When niobium nitride (NbN) [Fm3̄m] (under (110)[001] shear, all other stress components relaxed) is calculated with r2SCAN meta-GGA (remark: in r2SCAN the structure is unstable, or nearly so, even before it's strained), the minimum Nb–N distance at maximum stress among atoms that are neighbors in the unstrained crystal is 2.24 Å and the maximum Nb–N bond length at peak stress (bonds as defined in the unstrained crystal) is 2.32 Å.